tetragonal SrBa<sub>2</sub>BN<sub>3</sub> (P4/mmm), (100) face, outermost layer a half-occupied layer of Ba<sub>2</sub>N, subsurface SrBN<sub>2</sub> by r²SCAN (remark: The ionisation energy lies outside the usual range, so it may be wrong) → outward displacement of the outermost Ba atoms relative to the slab centre -0.14 Å, outward displacement of the outermost N atoms relative to the slab centre -0.62 Å
orthorhombic La<sub>3</sub>CBi (Pnma), (100) face, outermost layer La, subsurface La and C by r2SCAN+rVV10 → outward displacement of the outermost La atoms relative to the slab centre 0.09 Å
monoclinic SrGe<sub>2</sub>O<sub>5</sub> (C2/c), (100) face, outermost layer O, subsurface O and SrGe<sub>2</sub>O by r²SCAN → outward displacement of the outermost O atoms relative to the slab centre -0.16 Å
monoclinic calcium iron oxide CaFeO<sub>3</sub> (P2<sub>1</sub>/c), (010) face, outermost layer 2 O, subsurface Ca by r²SCAN → outward displacement of the outermost O atoms relative to the slab centre -0.18 Å
orthorhombic HgAg<sub>2</sub>GeSe<sub>2</sub>S<sub>2</sub> (Fmm2), (010) face, outermost layer a half-occupied layer of Ag, subsurface Se by r2SCAN+rVV10 → outward displacement of the outermost Ag atoms relative to the slab centre -0.91 Å
tetragonal Ni-Cu-Zn compound Ni<sub>2</sub>CuZn<sub>3</sub> (P4/mmm), (100) face, outermost layer a half-occupied layer of Zn, subsurface Ni<sub>2</sub>Cu by r²SCAN → outward displacement of the outermost Zn atoms relative to the slab centre -0.07 Å
orthorhombic Nb<sub>2</sub>Ni<sub>4</sub>O<sub>9</sub> (Pbcn), (101) face, outermost layer O (out of 5 O), subsurface O, Ni, 4 O (out of 5 O), Nb, Ni, Ni<sub>2</sub>Nb, 6 O, Ni<sub>2</sub>Nb, Ni, Nb and 5 O by r2SCAN+U → outward displacement of the outermost O atoms relative to the slab centre 0.07 Å
Sr2RuO5 (Pnma), (100) surface, ending in 2 O over Sr (out of SrRu), O, Ru (out of SrRu) and SrO by r²SCAN → outward displacement of the outermost O atoms relative to the slab centre -0.10 Å
tetragonal strontium aluminum oxide Sr<sub>3</sub>Al<sub>2</sub>O<sub>6</sub> (I4/mmm), (101) face, outermost layer AlO, subsurface O by r²SCAN → outward displacement of the outermost Al atoms relative to the slab centre -0.17 Å, outward displacement of the outermost O atoms relative to the slab centre 0.13 Å
orthorhombic ZnSeO<sub>3</sub> (Pbca), (010) face, outermost layer O, subsurface ZnO by r²SCAN → outward displacement of the outermost O atoms relative to the slab centre 0.07 Å
Ca2Sb2O2Se3 (C2/m), (001) surface, ending in half a plane of Se over Sb by r²SCAN → outward displacement of the outermost Se atoms relative to the slab centre -0.13 Å
MgHfO3 (R3c), (11-20) surface, ending in half a plane of O over O, half a plane of O and Mg2Hf2 by r²SCAN → outward displacement of the outermost O atoms relative to the slab centre -0.95 Å
orthorhombic strontium lanthanum silver telluride SrLaAgTe<sub>3</sub> (Cmcm), (011) face, outermost layer Ag, subsurface Te by r2SCAN+rVV10 → outward displacement of the outermost Ag atoms relative to the slab centre -0.30 Å
trigonal barium calcium iridium oxide Ba<sub>3</sub>CaIr<sub>2</sub>O<sub>9</sub> (P-3m1), (01-12) face, outermost layer a half-occupied layer of O, subsurface BaIr by r²SCAN → outward displacement of the outermost O atoms relative to the slab centre -0.22 Å
rhombohedral Ta-Co-Al compound Ta<sub>2</sub>CoAl<sub>3</sub> (R-3m), (01-12) face, outermost layer a half-occupied layer of Al, subsurface Ta by r²SCAN → outward displacement of the outermost Al atoms relative to the slab centre 0.07 Å
orthorhombic rubidium tungsten sulfide Rb<sub>2</sub>WS<sub>4</sub> (Pnma), (001) face, outermost layer Rb, subsurface 2 S by r2SCAN+rVV10 → outward displacement of the outermost Rb atoms relative to the slab centre -0.04 Å
monoclinic BaGeSiS<sub>4</sub> (P2<sub>1</sub>/m), (001) face, outermost layer 2 S, subsurface BaGeSi by r2SCAN+rVV10 → outward displacement of the outermost S atoms relative to the slab centre 0.03 Å
orthorhombic palladium selenide Pd<sub>3</sub>Se (Cmcm), (112) face, outermost layer Pd, subsurface Se by r²SCAN → outward displacement of the outermost Pd atoms relative to the slab centre -1.62 Å
cubic protactinium nitride PaN (Fm-3m), (100) face, outermost layer PaN, subsurface PaN by r²SCAN → outward displacement of the outermost Pa atoms relative to the slab centre -0.08 Å, outward displacement of the outermost N atoms relative to the slab centre 0.02 Å
trigonal Li-Nd-Bi compound Li<sub>3</sub>NdBi<sub>2</sub> (P-3m1), (0001) face, outermost layer a half-occupied layer of Li, subsurface Li and Bi by r²SCAN → outward displacement of the outermost Li atoms relative to the slab centre -0.52 Å
orthorhombic Tb-Ni-Zn compound Tb<sub>2</sub>Ni<sub>2</sub>Zn (Immm), (101) face, outermost layer a half-occupied layer of Zn, subsurface Tb by r²SCAN → outward displacement of the outermost Zn atoms relative to the slab centre -0.27 Å
hexagonal potassium arsenide K<sub>3</sub>As (P6<sub>3</sub>/mmc), (0001) face, outermost layer K, subsurface KAs by r2SCAN+rVV10 → outward displacement of the outermost K atoms relative to the slab centre 0.02 Å
orthorhombic lanthanum nickel silicide LaNi<sub>4</sub>Si (Cmmm), (010) face, outermost layer a half-occupied layer of LaSi, subsurface Ni by r²SCAN → outward displacement of the outermost La atoms relative to the slab centre -0.21 Å, outward displacement of the outermost Si atoms relative to the slab centre -0.29 Å
hexagonal lanthanum nickel indium sulfide La<sub>3</sub>NiInS<sub>7</sub> (P6<sub>3</sub>), (10-10) face, outermost layer S, subsurface S and La by r²SCAN → outward displacement of the outermost S atoms relative to the slab centre -0.40 Å